Calculated properties

PBE0 run on zinc hexathiohypodiphosphate in C2/m finished: calculated direct band gap = 4.35 eV